Simulation summary

| compound | symmetry | functional | vacuum work function [eV] |
|---|---|---|---|
| Sc₆TcPd₅ (132) | Cmmm | r2SCAN | 3.82 |